Calculations on a (100)-oriented CuGaS2 surface (Pmn2_1) (3.8 Å film) with PBE+D3 yield an ionization potential of 5.18 eV.
With PBE+D3, we obtain for a 2D sheet of Bi4SeTe5 (P2/m) (1 layer) an ionization potential of 5.24 eV.
Calculations on the (100) surface of CdHgZnTe3 (Imm2) (6.7 Å film) with DFT-r2SCAN yield an ionization potential of 5.27 eV.
With HSEsol, we obtain for a (11-20)-oriented In3PAsSb surface (P3m1) (4.4 Å film) an ionization potential of 5.56 eV.
Calculations on a (10-10)-oriented wurtzite SiGe surface (6.8 Å film, hydrogen-capped) with DFT-PBE yield an ionization potential of 4.56 eV.
Calculations on a (110) thin film of PbS (about 8 Å thick) with DFT-HSE06 yield an ionization potential of 5.09 eV.
With DFT-PBEsol, we obtain for a (0001)-oriented beta-Si3N4 surface (5.9 Å film) an ionization potential of 6.19 eV.
Calculations on a (11-20)-oriented hexagonal La2O3 surface (P-3m1) (7.8 Å film) with DFT-PBE yield an ionization potential of 3.93 eV.